crystal  space group  system  functional  remark  result
wurtzite AlN  P63mc  -0.8% uniaxial strain along [0001]  LDA  -  hole mass (harmonic mean over directions) 0.698 m_e; energy relative to the unstrained cell 0.720 meV/atom; uniaxial stress, positive in tension -2.529 GPa
RbCs₅Br₆  #10  -  PW91  doubtful  hole mass (harmonic mean over directions) 1.408 m_e
Hf₂ZrS₆  -  isolated sheet  vdW-DF-cx  -  hole mass (harmonic mean over directions) 0.245 m_e
TiSrN₂  #129  under 10 GPa  PBEsol  -  hole mass (harmonic mean over directions) 0.296 m_e
GaAlBN3  P3m1  at 6 GPa  PBEsol  -  hole mass (harmonic mean over directions) 0.656 m_e
GaB2N2P  P3m1  at 12 GPa  GLLB-SC  -  hole mass (harmonic mean over directions) 0.373 m_e
Ta2NbVO10  Pm  +2% biaxial strain in the (100) plane, other dimensions held  r2SCAN  doubtful  hole mass (harmonic mean over directions) 2.731 m_e
LiCaAlF6  P-31c  +1.5% biaxial strain in the (0001) plane  LDA  doubtful  hole mass (harmonic mean over directions) 7.135 m_e
InGaAl2N4  P3m1  +2% biaxial strain in the (11-20) plane  PBE  -  hole mass (harmonic mean over directions) 0.676 m_e
VSe  Cmcm  -  PBEsol  doubtful: the gap is so narrow that the bands may be inverted  hole mass (harmonic mean over directions) 0.349 m_e
Na₂Rb₃Br₅  #139  +1.5% (001) biaxial strain  RPBE  -  hole mass (harmonic mean over directions) 2.198 m_e; energy relative to the unstrained cell 1.521 meV/atom; mean in-plane stress, positive in tension 0.381 GPa
In₂ScYN₄  #8  shear strain of +1.5% between the [001] and [010] directions  vdW-DF-cx  doubtful  hole mass (harmonic mean over directions) 0.564 m_e
PbGeO₂  #8  in the SnGeO₂ lattice  rev-vdW-DF2  doubtful  hole mass (harmonic mean over directions) 1.761 m_e
SbPN₂Cl₄  #8  -  LDA  doubtful  hole mass (harmonic mean over directions) 3.446 m_e
BiSc₂SbSe₄Te₂  -  isolated sheet, in-plane εxx = εyy = -2%  WC  -  hole mass (harmonic mean over directions) 0.399 m_e
ZrSnS2Se2  P3m1  -  PBE+D3(BJ)  -  hole mass (harmonic mean over directions) 0.324 m_e